r²SCAN+rVV10 predicts that HfNI (space group R-3m) has a mean force-constant self-term for Hf of 288 N/m, a mean force-constant self-term for N of 243 N/m and a mean force-constant self-term for I of 93 N/m.